compound & system & functional & remark & Zr 3d5/2 BE shift from the substrate signal [eV] \\
\hline
bare monoclinic ZrO2(-111) & surface Zr atom (bonded to 6 O, and to 2 F of the adsorbate; 0.4 Å below the adsorbate-free surface's top heavy atom) beside reacted XeF2 (split into Xe (on Zr) and 2 × F (on Zr)), coverage 0.75 per nm² & PBEsol ΔSCF on r2SCAN+rVV10 geometries & its lab check passed, but had no case like this; other products may be lower; less sure for a transition metal in a compound & 0.08 \\